DFT results

| crystal | symmetry | system | method | remark | ΔE_sub [eV] |
|---|---|---|---|---|---|
| AlBN2 | P3m1, no. 156 | Sc_Al (site 1 of 2), -2% biaxial strain in the (0001) plane (indexed on the ordered cell), 1 in 8 | LDA | doubtful: it includes the strain energy of another functional's geometry | 1.44 |